Computed values

La3 Lu1 O6 [R-3], neutral La-on-Lu antisite defect (site 1 of 2), 40-atom supercell, referenced to the pure elements by r2SCAN+D4 => defect formation energy 0.55 eV
Fr2 Ge1 P2 [Ibam], neutral Ge self-interstitial, 30-atom supercell, referenced to the pure elements by r2SCAN+D3(BJ)-ATM => defect formation energy 2.01 eV
nickel digermanide [Fm-3m], neutral Ge monovacancy, germanium-rich, 24 atoms/cell by r2SCAN meta-GGA => defect formation energy 0.69 eV
Zn2Ga [I4/mmm], neutral Zn-on-Ga antisite, 27-atom cell, Ga-rich by HSE06 hybrid DFT (remark: doubtful: it includes the strain energy of another functional's geometry) => defect formation energy -0.16 eV
Hf2 S3 Se3 Ta1 [P3m1], neutral S-on-Hf antisite defect (site 1 of 2), 36-atom supercell, referenced to the pure elements by r2SCAN meta-GGA (remark: doubtful: it includes the strain energy of another functional's geometry) => defect formation energy 6.33 eV
Ag1 Ca6 Ga5 [Cmmm], neutral Ca self-interstitial, 36-atom supercell, referenced to the pure elements by r2SCAN meta-GGA (remark: doubtful) => defect formation energy 2.02 eV
Al2 As3 Ga4 Sb3 [P3m1], neutral As monovacancy (site 3 of 3), 36-atom supercell, referenced to the pure elements by PET-OMat-S (machine-learned potential) => defect formation energy 3.58 eV
PtPd2Ni5 [Pmm2], neutral Ni vacancy (site 4 of 5), 32-atom cell, from the pure elements by PET-OMat-S (machine-learned potential) => defect formation energy 1.06 eV
CoPtSi [F-43m], neutral Si-on-Pt antisite, 24-atom cell, from the pure elements by r2SCAN meta-GGA => defect formation energy 1.52 eV
Nb3 W5 [Im-3m], neutral H in an interstitial position, niobium-rich, 32 atoms/cell by HSE06 hybrid DFT (remark: doubtful: it includes the strain energy of another functional's geometry) => defect formation energy -0.07 eV
Ni4 Sb3 Sn1 Sr2 [P-4m2], neutral Ni monovacancy (site 2 of 3), 30-atom supercell, referenced to the pure elements by HSE06 hybrid DFT (remark: doubtful: it includes the strain energy of another functional's geometry) => defect formation energy 0.54 eV
SrAl12 [I4/mmm], neutral Sr vacancy, 52-atom cell, Al-rich by rev-vdW-DF2 (remark: doubtful: it includes the strain energy of another functional's geometry) => defect formation energy 1.49 eV